ωB97M-V//r2SCAN+rVV10 gives the reaction N-H* + HfCp2Me2 → N-Hf(C5H5)2Me* + CH4 (HfCp2Me2 = bis(cyclopentadienyl)dimethylhafnium) at a full inhibitor layer of acetylacetone (enol) (bound by Hacac + NH2* → C5H7O2* + NH3; 3.4 per nm²), less one molecule per cell, on amorphous Si$_3$N$_4$ with surface densities of 4.3 NH$_2$ and 4.3 NH per nm² (simulation cell cross-section 1.16 nm²) (remark: not checked against measurements; its edge-sharing tetrahedra may be unusually reactive; one patch of a glass that a learned potential made; the slab has a lower form) a transition-state energy (relative to the separated reactants) of 1.77 eV, an activation barrier (from the adsorbed state) of 2.71 eV, a shift of the transition-state energy by the inhibitor (inhibited less uninhibited surface, each at its best site) of 1.63 eV, a reaction energy (from the separated reactants to the adsorbed products) of 0.09 eV and a reaction energy (from the separated reactants to the separated products) of -0.79 eV.
r2SCAN+rVV10 predicts that the reaction O-H* + Hf(MeCp)2Me(OMe) → O-Hf(MeCp)2(OMe)* + CH4 (Hf(MeCp)2Me(OMe) = methoxo(methyl)bis(methylcyclopentadienyl)hafnium) at a full inhibitor layer of (dimethylamino)trimethylsilane (bound by SiMe3(NMe2) + H* → SiC3H9* + C2H7N; 2.5 per nm²) on amorphous HfO2 with 6.7 OH per nm² (1.19 nm² cell) (remark: not checked against measurements; a spectator ligand has slipped on or left its metal; one patch of a glass that a learned potential made) has a transition-state energy (relative to the separated reactants) of 1.90 eV, an activation barrier (from the adsorbed state) of 2.73 eV and a shift of the transition-state energy by the inhibitor (inhibited less uninhibited surface, each at its best site) of 2.53 eV.
r2SCAN on r2SCAN+rVV10 geometries predicts that the reaction Si-O + H2 → Si-H + H-O of one molecule with one Si-O bond in porous organosilicate glass (SiCOH) with two methyl groups to three Si (modelled as Si27C18O45H54) (at one 1.63 Å bond picked as typical, with the attacked Si bonded to 3 O and 1 C, and the leaving O to 2 Si at an angle of 133° to the bond) (remark: barely checked against measurements; the glass is a bond-switching model; probably about 0.2 eV too low, to judge by coupled cluster on molecules) has a transition-state energy (relative to the free gas and the empty glass) of 2.80 eV and an activation barrier (from the molecule's lowest state beside the bond) of 2.81 eV.
r2SCAN+rVV10 gives the reaction O-H* + Ru(tmm)(CO)3 → O-Ru(CO)3(tmm·H)* (Ru(tmm)(CO)3 = tricarbonyl(trimethylenemethane)ruthenium) at a full inhibitor layer of acetic acid (bound by AcOH + OH* → C2H3O2* + H2O; 0.7 per nm²) on methylated a-SiO$_2$ (SiOCH model) with 2.8 Si-CH$_3$ and 1.4 OH per nm² (simulation cell cross-section 1.45 nm²) (remark: not checked against measurements; one patch of a glass that a learned potential made; the slab may have a lower form) a transition-state energy (relative to the separated reactants) of 2.04 eV, an activation barrier (from the adsorbed state) of 2.56 eV, a shift of the transition-state energy by the inhibitor (inhibited less uninhibited surface, each at its best site) of 1.59 eV and a reaction energy (from the separated reactants to the adsorbed products) of 1.09 eV.
rev-vdW-DF2//r2SCAN+rVV10 gives the reaction Hf(NMe2)4 → C8H23HfN4* + H* (by C-H scission; Hf(NMe2)4 = tetrakis(dimethylamido)hafnium) at a full inhibitor layer of 1,3-dimethylimidazol-2-ylidene (bound by IMe → C5H7N2* + ½ H2; 3.4 per nm²), less one molecule per cell, on pristine W(110) (simulation cell cross-section 1.48 nm²) (remark: not checked against measurements) a transition-state energy (relative to the separated reactants) of -0.13 eV, an activation barrier (from the adsorbed state) of 0.73 eV, a shift of the transition-state energy by the inhibitor (inhibited less uninhibited surface, each at its best site) of 2.91 eV and a reaction energy (from the separated reactants to the adsorbed products) of -1.01 eV.
HSE06-D3(BJ)//r2SCAN+rVV10 predicts that the reaction O-H* + Hf(NMe2)4 → O-Hf(NMe2)3* + HNMe2 (Hf(NMe2)4 = tetrakis(dimethylamido)hafnium) at a full inhibitor layer of aniline (bound by aniline + OH* → C6H6N* + H2O; 2.7 per nm²), less one molecule per cell, on amorphous TiO$_2$ with 4.1 OH/nm² (simulation cell cross-section 1.46 nm²) (remark: not checked against measurements; from a constrained structure, not a true saddle; one patch of a glass that a learned potential made) has a transition-state energy (relative to the separated reactants) of -1.69 eV, an activation barrier (from the adsorbed state) of 0.60 eV and a shift of the transition-state energy by the inhibitor (inhibited less uninhibited surface, each at its best site) of 0.63 eV.
r2SCAN+rVV10 gives the reaction Ge-O + H2 → Ge-H + H-O of one molecule with one Ge-O bond in non-crystalline GeO$_2$ (3-bond average, typical sites) (remark: barely checked against measurements; a learned potential made the glass; probably about 0.2 eV too low, to judge by coupled cluster on molecules; reducing the cations instead may be far more favourable) a transition-state energy (relative to the free gas and the empty glass) of 2.00 eV and an activation barrier (from the molecule's lowest state beside the bond) of 2.09 eV.
optB88-vdW//r2SCAN+rVV10 predicts that the reaction HfCp(NMe2)3 → C11H22HfN3* + H* (by C-H scission; HfCp(NMe2)3 = (cyclopentadienyl)tris(dimethylamido)hafnium) at a full inhibitor layer of butylamine (bound by BuNH2 → C4H10N* + ½ H2; 6.1 per nm²), less one molecule per cell, on pristine Cu(111) (simulation cell cross-section 1.48 nm²) (remark: not checked against measurements; a higher saddle may lie on the way; a surface atom is drawn up, over an unknown barrier; an unconfirmed saddle) has a transition-state energy (relative to the separated reactants) of 1.44 eV, an activation barrier (from the adsorbed state) of 2.21 eV and a shift of the transition-state energy by the inhibitor (inhibited less uninhibited surface, each at its best site) of 1.97 eV.
r2SCAN+rVV10 gives the reaction MoCl5 → MoCl4* + Cl* at a full inhibitor layer of pyridine (bound by pyridine → pyridine*; 2.5 per nm²) on bare Ru(0001) (1.57 nm² cell) (remark: not checked against measurements; includes a rearrangement of the surface; the inhibitors move aside, over an unknown barrier) a transition-state energy (relative to the separated reactants) of -4.27 eV, a shift of the transition-state energy by the inhibitor (inhibited less uninhibited surface, each at its best site) of 1.55 eV and a reaction energy (from the separated reactants to the adsorbed products) of -4.57 eV.
rev-vdW-DF2//r2SCAN+rVV10 predicts that the reaction MoOF4 → MoF4* + O* at a full inhibitor layer of butanethiol (bound by BuSH → C4H9S* + ½ H2; 5.9 per nm²), less one molecule per cell, on pristine Mo(110) (simulation cell cross-section 1.54 nm²) (remark: not checked against measurements; the inhibitors move aside, over an unknown barrier; the top may be a constrained point on the way into the layer) has a transition-state energy (relative to the separated reactants) of -0.94 eV and a shift of the transition-state energy by the inhibitor (inhibited less uninhibited surface, each at its best site) of 2.54 eV.
rev-vdW-DF2//r2SCAN+rVV10 gives the reaction Ru(tmm)(CO)3 → Ru(tmm)(CO)2* + CO* (Ru(tmm)(CO)3 = tricarbonyl(trimethylenemethane)ruthenium) at a full inhibitor layer of 1,2,4-triazole (bound by triazole → C2H2N3* + ½ H2; 5.6 per nm²), less one molecule per cell, on clean TiN(100) (simulation cell cross-section 1.78 nm²) (remark: not checked against measurements; a higher saddle may lie on the way; an unconfirmed saddle; its electronic state is in doubt) a transition-state energy (relative to the separated reactants) of 1.16 eV, an activation barrier (from the adsorbed state) of 1.87 eV and a shift of the transition-state energy by the inhibitor (inhibited less uninhibited surface, each at its best site) of 1.46 eV.
r2SCAN+rVV10 predicts that the reaction Si-N + H2S → Si-SH + H-N of one molecule with one Si-N bond in hydrogenated amorphous silicon carbon nitride (SiCN:H) with 39 at.% H (model composition Si$_{36}$N$_{22}$C$_{28}$H$_{54}$) (3-bond average, typical sites) (remark: barely checked against measurements; the glass is a bond-switching model; probably about 0.2 eV too low, to judge by coupled cluster on molecules; many such bonds gave no path; at some sites the attacked bond doesn't fully break; at some sites it includes a lasting rearrangement of the glass) has a transition-state energy (relative to the free gas and the empty glass) of 1.57 eV.
optB88-vdW//r2SCAN+rVV10 predicts that the reaction O-H* + Ru(tmm)(CO)3 → O-Ru(CO)3(tmm·H)* (Ru(tmm)(CO)3 = tricarbonyl(trimethylenemethane)ruthenium) at a full inhibitor layer of trimethoxy(propyl)silane (bound by Si(nPr)(OMe)3 + H* → SiC5H13O2* + CH4O; 2.3 per nm²), less one molecule per cell, on m-ZrO$_2$(-111) hydroxylated with 4.5 bridging OH nm⁻² (simulation cell cross-section 1.33 nm²) (remark: not checked against measurements; from a constrained structure, not a true saddle; the true top may be higher) has a transition-state energy (relative to the separated reactants) of -0.17 eV, an activation barrier (from the adsorbed state) of 1.07 eV and a shift of the transition-state energy by the inhibitor (inhibited less uninhibited surface, each at its best site) of -0.29 eV.
rev-vdW-DF2//r2SCAN+rVV10 predicts that the reaction SiMe3(NMe2) → C5H14NSi* + H* (by C-H scission; SiMe3(NMe2) = (dimethylamino)trimethylsilane) on bare WC(0001), ending in W (simulation cell cross-section 0.88 nm²) (remark: r2SCAN+rVV10 missed its lab check on barriers) has a transition-state energy (relative to the separated reactants) of -0.84 eV.
r2SCAN on r2SCAN+rVV10 geometries gives the reaction Si-N + H2 → Si-H + H-N of one molecule with one Si-N bond in non-crystalline Si$_2$N$_2$O (at one 1.88 Å bond selected for low transition-state and product energies, attacked Si coordinated by 4 N, leaving N by 3 Si, Si–N–Si angles of 89° and 156° to the breaking bond) (remark: barely checked against measurements; a learned potential made the glass; probably about 0.2 eV too low, to judge by coupled cluster on molecules) a transition-state energy (relative to the free gas and the empty glass) of 1.18 eV and an activation barrier (from the molecule's lowest state beside the bond) of 0.54 eV.
r2SCAN on r2SCAN+rVV10 geometries predicts that the reaction Si-CH3 + HF → Si-F + CH4 of one molecule with one Si-CH3 bond in amorphous Si$_{40}$C$_{44}$H$_{60}$ (SiC:H, [H] = 42 at.%) (one representative site: d(Si–C) = 1.88 Å, attacked Si neighbors 4 C, leaving C neighbors 3 H + 1 Si, ∠Si–C–X = 106°, 108°, 120° from this bond) (remark: barely checked against measurements; the glass is a bond-switching model; probably about 0.2 eV too low, to judge by coupled cluster on molecules) has a transition-state energy (relative to the free gas and the empty glass) of 1.84 eV and an activation barrier (from the molecule's lowest state beside the bond) of 2.05 eV.